DFT results

## Pt₅Cu₇ [C2/m, No. 12]
HSE06 results
computed bandgap: 0.00 eV

## CrCo5Al4 [P4/mmm]
r2SCAN results
remark: doubtful: it includes the strain energy of another functional's geometry
ΔH_f: -0.42 eV atom⁻¹